compound, space group, case, method, remark, static dielectric constant, experiment
YCoH₆ (yttrium cobalt hydride), R3̄m, -, PBEsol, -, 37.2, -
Li₂NaTaS₄ (lithium sodium tantalum sulfide), P4̄2m, +1.5% isotropic strain within the (001) plane, PBEsol, -, 3.8, -
PtSn₃S₇Se, R3m, -, PBEsol, doubtful, 13.7, -
β-TeO₃, -, -4.5% isotropic strain within the (112̄0) plane, r²SCAN+D3(BJ), -, 12.1, -
NaGaS₂ (sodium gallium sulfide), I4̄2d, with the lattice vectors of AgGaS₂, r2SCAN, -, 6.5, -
Cs₂CoS₂F, P3̄m1, [0001] axis strained uniaxially by +2.25%, PBEsol, doubtful, 14.0, -
Ti₂SiGeO₈, I4̄m2, -, r²SCAN+D3(BJ)-ATM, -, 31.4, -
Cu3VS2Te2, Cmm2, -, PBEsol, doubtful, 10.8, -
Cs₂AsBr₅, I4mm, -, r²SCAN+D3(BJ), -, 6.9, -
AgPbSeF, P4/nmm, -1.5% biaxial strain in the (001) plane, N12, -, 67.2, -
LiGaSeS, I212121, +0.75% biaxial strain in the (001) plane, r2SCAN, -, 7.8, -
ilmenite-type NaNbO₃, -, -, SOGGA11, -, 16.1, "NaNbO3 (Pbcm): static permittivity 260 (298 K, at 1 kHz)"
CsCaP (cesium calcium phosphide), P4/nmm, at 8 GPa, LDA, doubtful, 10.9, -
SiO₂, P2₁/c, -0.75% isotropic strain within the (100) plane, r2SCAN, -, 3.9, unstrained SiO2 (amorphous): static permittivity 3.9 (298 K)
BaSrHf₂O₆ (barium strontium hafnium oxide), R3, at 2.5 GPa, PBEsol, -, 13.2, -
ScCuS2, P-421m, -, PBEsol, doubtful, 22.7, -
theta-Al₂O₃, C2/m, [010] axis strained uniaxially by -1%, PBEsol, -, 8.8, "unstrained Al2O3 (α, R-3c): static permittivity 9.5"
Ba₂BiBr (barium bismuth bromide), C2/m, -, r2SCAN, doubtful, 14.8, -
Ca₄Bi₂O (calcium bismuth oxide), I4/mmm, [100]–[001] shear strain: +3%, r2SCAN, -, 33.5, -
YAlF6, Fm-3m, -3% biaxial strain in the (001) plane, r2SCAN, -, 5.3, -
TlGaCl₅F, P1, -, PBEsol, doubtful, 18.8, -
CdTiSO₆, P312, -, PBEsol, -, 27.9, -
CdIn₂SiO₆, R3, +1.5% isotropic strain within the (0001) plane, PBEsol, -, 15.7, -
CaPbGa₂O₅ (calcium lead gallium oxide), Cm, -, r2SCAN, -, 31.1, -